Cd2SnGeAs4 [I-4] by TASK => calculated band gap 0.45 eV
SnZn6Nb [P4/mmm, no. 123] by WC => calculated band gap 0.00 eV
CdMg3SeTe3 [Amm2] by evGW0@r2SCAN => calculated band gap 2.89 eV
Na2MnSnSe4 [I-4] by HSE12 => calculated band gap 2.52 eV
NaClF2 [P63/mmc, no. 194] by HSE => calculated band gap 4.22 eV
PdAuIn2 [P4/mmm], at 15 GPa by vdW-DF3-opt2 => calculated band gap 0.00 eV
LaAgMo2O8 [I-4] by HSE => calculated band gap 4.28 eV
Al5Ni [I4/mcm, no. 140] by HSE => calculated band gap 0.00 eV
orthorhombic CaGeO3 perovskite, -2.25% biaxial strain in the (100) plane, other dimensions held by HISS => calculated band gap 5.50 eV
ZnLa2Ca [P4mm, no. 99] by GGA-PBEsol => calculated band gap 0.00 eV
Au4Ta [I4/m, no. 87] by HSE => calculated band gap 0.00 eV
Zn4PbTe5 [Imm2, no. 44] by r²SCAN => calculated band gap 1.38 eV